* Ti₂Ni₂Al (space group P4/mbm), substitutional Co on the Ni site (CoNi), 1/12 substitution: r2SCAN+rVV10 (remark: doubtful: it includes the strain energy of another functional's geometry) substitutional energy 0.36 eV
* monoclinic wolframite-type CuWO₄, substitutional Y on the W site (YW), 1/4 substitution: DFT-PBEsol (remark: not the ground state; doubtful: two programs disagree under PBEsol) substitutional energy 0.50 eV
* Nb₉Mo₇ (space group Pm-3m), substitutional Zr on the Nb site (ZrNb) (next to 8 Nb), 1/18 substitution: r2SCAN+SOC (remark: doubtful: it includes the strain energy of another functional's geometry) substitutional energy 0.59 eV
* 2H-NbSe₂ (space group P6₃/mmc), substitutional Mg on the Nb site (MgNb), 1/8 substitution: PET-OMAD-S (machine-learned potential) (remark: doubtful: it includes the strain energy of another functional's geometry) substitutional energy 1.83 eV
* Cu3Au-type PdCu₃, substitutional Mg on the Pd site (MgPd), 1/8 substitution: DFT-PBEsol substitutional energy 0.04 eV
* Hf2S2SeTe (space group Pm), In substituting for Hf (next to 2 S, 2 Se and 2 Te), 1 in 8: r2SCAN+rVV10 (remark: doubtful: it includes the strain energy of another functional's geometry) substitutional energy 3.44 eV
* BaZrO₃ (space group Imma), substitutional Sc on the Zr site (ScZr), 1/8 substitution: DFT (LDA) (remark: doubtful: it includes the strain energy of another functional's geometry) substitutional energy 2.43 eV
* CdAs₂ (space group I4₁22), substitutional Bi on the As site (BiAs), 1/16 substitution: DFT-r2SCAN substitutional energy 0.50 eV
* SnGe₂ (space group I-4m2), substitutional Sb on the Ge site (SbGe) (next to 4 Sn), 1/20 substitution: optPBE-vdW (remark: doubtful: it includes the strain energy of another functional's geometry) substitutional energy 0.27 eV
* wurtzite InN (space group P63mc), Mn substituting for In, 1 in 18: DFT-HSE06 (remark: doubtful: it includes the strain energy of another functional's geometry) substitutional energy 0.80 eV
* ZrTiSe₃Te (space group P3m1), substitutional Nb on the Ti site (NbTi), 1/4 substitution: DFT (LDA) (remark: doubtful: it includes the strain energy of another functional's geometry) substitutional energy 0.94 eV
* Rh6SnSb (space group Fm-3m), As substituting for Sn, 1 in 4: DFT-HSE06 substitutional energy 0.12 eV
* Mg7Y3Ru (space group P63/mmc), Ni substituting for Ru, 1 in 4: DFT-r2SCAN substitutional energy 0.31 eV
* wurtzstannite Cu₂ZnSnS₄, substitutional Cd on the Zn site (CdZn), 1/4 substitution: DFT-PBEsol substitutional energy 0.43 eV
* RbTlS₅ (space group Cm), substitutional Te on the S site (TeS) (site 3 of 3), 1/20 substitution: DFT-r2SCAN substitutional energy 0.20 eV
* CuZn₁₅ (space group P-6m2), substitutional Ga on the Zn site (GaZn) (site 1 of 5), 1/45 substitution: PET-OMat-S (machine-learned potential) substitutional energy 0.30 eV
* TaMn₄Rh (space group F-43m), substitutional Ru on the Rh site (RuRh), 1/4 substitution: DFT-PBEsol substitutional energy 0.15 eV
* γ-TeO2 (space group P212121), Y substituting for Te, 1 in 8: optB88-vdW (remark: doubtful: it includes the strain energy of another functional's geometry) substitutional energy -6.43 eV
* Hf₃S₃Se₂Te (space group P3m1), substitutional Cl on the Te site (ClTe), 1/4 substitution: rMS-RPBEl (remark: doubtful: it includes the strain energy of another functional's geometry) substitutional energy -0.81 eV
* NiCuAl2 (space group Fm-3m), Li substituting for Cu, 1 in 8: r2SCAN+SOC (remark: doubtful: it includes the strain energy of another functional's geometry) substitutional energy 0.10 eV
* cristobalite-type GeO₂ (space group P4₁2₁2), substitutional Se on the O site (SeO), 1/16 substitution: r2SCAN+rVV10 substitutional energy 3.04 eV
* Y₂Pt₅Si₂ (space group P4/mmm), substitutional Ca on the Y site (CaY) (12-fold site), 1/8 substitution: DFT-PBEsol substitutional energy 1.19 eV
* MgWPt₂ (space group P4/mmm), substitutional Pb on the Mg site (PbMg), 1/8 substitution: SevenNet-l3i5 (machine-learned potential) substitutional energy 1.70 eV
* Mo2V2S5Te3 (space group Cm), Sb substituting for Te (site 3 of 3), 1 in 6: BEEF-vdW (remark: doubtful: it includes the strain energy of another functional's geometry) substitutional energy 0.41 eV
* BeZnI₄ (space group C2), substitutional Se on the I site (SeI), 1/24 substitution: r2SCAN+D3(BJ) substitutional energy 1.58 eV
* Sr₃Mg₂ (space group P4/mbm), substitutional La on the Sr site (LaSr) (14-fold site), 1/24 substitution: PET-MAD-S 1.6 (machine-learned potential) substitutional energy 0.45 eV
* Pt5AgSi (space group P4/mmm), Ga substituting for Si, 1 in 4: DFT-r2SCAN substitutional energy 1.11 eV
* UCuSb (space group P6₃/mmc), substitutional Ta on the U site (TaU), 1/12 substitution: DFT-r2SCAN (remark: doubtful) substitutional energy 2.15 eV
* AsS₂ (space group P2₁), substitutional Ir on the As site (IrAs) (site 3 of 4), 1/8 substitution: DFT (LDA) (remark: doubtful: it includes the strain energy of another functional's geometry) substitutional energy 0.13 eV
* LaScCu₄ (space group Cmmm), substitutional Ni on the Cu site (NiCu), 1/16 substitution: SevenNet-0 (machine-learned potential) substitutional energy -0.31 eV
* Mo₂Ru₃Ni₃ (space group P-6m2), substitutional Ag on the Ru site (AgRu), 1/9 substitution: MS0 (remark: doubtful: it includes the strain energy of another functional's geometry) substitutional energy 1.46 eV
* Ni₃Fe (space group P6₃/mmc), substitutional Mn on the Fe site (MnFe), 1/6 substitution: SevenNet-l3i5 (machine-learned potential) substitutional energy -0.05 eV